## β-Mg3As2 (P-3m1), ion: Mg, by: vacancy, directions: 3
r2SCAN (on a learned potential's structures, which DFT didn't relax again where its forces were small, with any size correction from that potential's own relaxations) results
magnesium vacancy migration energy for three-dimensional diffusion: 0.66 eV